Calculated properties

r2SCAN meta-GGA predicts that Al2Ti6C (Fm-3m) has an intermediate-to-maximum principal plasma frequency ratio of 1, a flat-surface solar absorptance of 46 %, a light transmittance τ_v of a layer of thickness 200 nm under daylight illumination of 0.00 %, a Q_LSP (−ε′/ε″) at 555 nm of 0.00, a reflectivity R(λ = 555 nm) of 48 % and a difference in reflectivity between polarization directions at a wavelength of 555 nm of 0 points. r²SCAN+rVV10 predicts that Ni4CaO6 (Cmcm) (remark: only rough, in a semimetal) has an intermediate-to-maximum principal plasma frequency ratio of 0.75. r2SCAN meta-GGA gives InMnPd2 (Fm-3m) an intermediate-to-maximum principal plasma frequency ratio of 1, a flat-surface solar absorptance of 33 %, a light transmittance τ_v of a layer of thickness 10 nm under daylight illumination of 47 %, a Q_LSP (−ε′/ε″) at 633 nm of 0.66, a reflectivity R(λ = 633 nm) of 55 % and a difference in reflectivity between polarization directions at a wavelength of 633 nm of 0 points. r2SCAN meta-GGA gives Mo2Zr2C3 (C2/m) an intermediate-to-maximum principal plasma frequency ratio of 0.90, a flat-surface solar absorptance of 47 %, a light transmittance τ_v of a layer of thickness 200 nm under daylight illumination of 0.00 %, a Q_LSP (−ε′/ε″) at 555 nm of 0.00, a reflectivity R(λ = 555 nm) of 52 % and a difference in reflectivity between polarization directions at a wavelength of 555 nm of 10 points.